First-principles data

Al3GaN4 [No. 6] by r2SCAN → electronic contribution to the dielectric constant 4.47, ε0 − ε∞ 4.08, optical refractive index 2.11, linear birefringence 0.039, electronic zero-frequency reflectivity R(0) 0.128, electronic polarizability 10.9 Å³ per formula unit